Calculated properties

HF attack on a SiH2(GeH3)-OH cluster representing SiGe with Si–O bond rupture in aqueous medium, extra explicit waters: 3, etchant: 1 M, mechanism: associative
functional: LC-ωPBE-D3(BJ)/SMD//B3LYP-D4
remark: this method missed its lab check
Gibbs energy barrier at 25 °C (largest rise from the reactants or any minimum reached first): 57.4 kJ/mol
log10 of the Eyring rate per bond in s⁻¹ (25 °C, 1 mol/L of etchant): 2.7

attack of OH⁻ in water that breaks the Si-Si bond (SiH2-SiH2) of cyclic SiH2(SiH2)4 (an a-Si cluster model), extra explicit waters: 3, etchant: 1 M, mechanism: associative
functional: ωB97M-V/C-PCM//B3LYP-D4
remark: this method missed its lab check
Gibbs energy barrier at 25 °C (largest rise from the reactants or any minimum reached first): 49.7 kJ/mol
log10 of the Eyring rate per bond in s⁻¹ (25 °C, 1 mol/L of etchant): 4.1

SiF3-Ge(SiH3)3 + CH3C(O)OOH reaction in water (Si-Ge bond oxidation, cluster model of SiGe), 3 additional explicit water molecules, 1 M etchant, stepwise oxidation, alternative to the lowest pathway found
functional: r2SCAN-D4/SMD//B3LYP-D4
remark: this method missed its lab check; ωB97M-V's barriers for Ge and SiGe are far above those from measured etch rates
Gibbs energy barrier at 25 °C (largest rise from the reactants or any minimum reached first): 25.4 kJ/mol

aqueous-phase rupture of the Si-H bond of the Si model Si(SiH3)(OH)2-H by HF accompanied by H3O⁺, microsolvated by 3 additional H2O, c(preassociated etchant) = 1 mol/L, associative path
functional: LC-ωPBE-D3(BJ)/SMD//B3LYP-D4
remark: this method missed its lab check
Gibbs energy barrier at 25 °C (largest rise from the reactants or any minimum reached first): 73.0 kJ/mol
log10 of the Eyring rate per bond in s⁻¹ (25 °C, 1 mol/L of preassociated etchant): 0.0